Calculated properties

At the DFT (PBEsol) level, LiBa₂CuP₂ [P6̄m2, no. 187] shows a V/N of 23.4 Å^3/atom.
According to HSEsol, a (110) thin film of W₂IrRh (with a thickness of about 8 Å) has a work function of 4.86 eV.
At the DFT (r2SCAN) level, a neutral missing P atom in Ta₅Ni₄P₄ [P1̄, no. 2] (26-atom host supercell) shows a mean radial displacement of the defect's first coordination shell (positive outward) of -0.078 Å and a maximum host-atom displacement of 0.094 Å.
At the r2SCAN+D3(BJ)-ATM level, SnZrBr₆(112̄0) surface [R3̄, no. 148] (6.8-Å-thick slab) shows an electron affinity of 4.03 eV.
According to DFT (PBEsol), Mg₇In₂(112̄0) surface [P3̄1m, no. 162] (8.3-Å-thick slab) (remark: doubtful: the cells may differ in a second way, such as a distortion that only some of them made, so their differences needn't come from the stated change) has a work function of 3.64 eV.
At the DFT (PBEsol) level, the (010) surface of HfTa2MoC4 [C2/m] (7.9 Å film) shows a work function of 3.97 eV.
At the DFT (r2SCAN) level, ZrPd6Si4 [P-6m2] shows a density of states N(E) averaged over approximately EF ± 0.4 eV of 0.377 states/eV per atom.
According to DFT (r2SCAN), Sr₂Pd₃ZnAl₂Ga₂ [I2₁2₁2₁, no. 24] has a formation energy from the elements of -0.65 eV atom⁻¹.